Zr6PtSb2 (P-62m) by r2SCAN -> superconducting temperature at other mu star (0.10) 0.70 K, superconducting temperature at other mu star (0.16) 0.10 K
TiTa3C4 (Pm-3m) by PBEsol + SOC -> superconducting temperature at other mu star (0.10) 7.4 K, superconducting temperature at other mu star (0.16) 3.3 K
SrRu2B2 (I4/mmm, no. 139) by r2SCAN -> superconducting temperature at other mu star (0.10) 0.50 K, superconducting temperature at other mu star (0.16) 0.00 K
ZrRhCu2 (I4/mmm, no. 139) by r2SCAN -> superconducting temperature at other mu star (0.10) 0.00 K, superconducting temperature at other mu star (0.16) 0.00 K